{"compound": "the reaction Si2H6* + F* → SiH3SiH2* + HF* on Mo(110) precovered with 10.7 F per nm²", "system": "1.12 nm² cell", "method": "RPBE//rev-vdW-DF2", "remark": "the layer rearranges into a higher form than its reference, and a lower one may exist; an adsorbed state may be short-lived; it may split as it lands; the layer has a lower arrangement that the search missed; a lower minimum lies just before the saddle", "activation barrier from the separately adsorbed reactants [eV]": 1.06}
{"compound": "surface reaction IrCl(CO)₃* + H* ⟶ Ir(CO)₃* + HCl* on the Ir(111) slab", "method": "RPBE//rev-vdW-DF2", "activation barrier from the separately adsorbed reactants [eV]": 0.95}
{"compound": "reaction HI* + F* → HF* + I* on Ru(0001) precovered with 11.8 O per nm²", "system": "1.02 nm² cell", "method": "optB88-vdW//rev-vdW-DF2", "remark": "the same calculation in rev-vdW-DF2 missed its lab check on clean surfaces' barriers; the barrier may be too low, as DFT didn't follow the whole path; DFT didn't follow the whole path", "activation barrier from the separately adsorbed reactants [eV]": 0.62, "reverse activation barrier from the separately adsorbed products [eV]": 1.77}
{"compound": "surface reaction NH₃* + I* ⟶ NH₂* + HI* on the Rh(111) slab", "method": "r2SCAN+rVV10//rev-vdW-DF2", "remark": "the same calculation in rev-vdW-DF2 missed its lab check; only an estimate, as no saddle converged; the slab's lower magnetic state isn't used", "activation barrier from the separately adsorbed reactants [eV]": 2.78}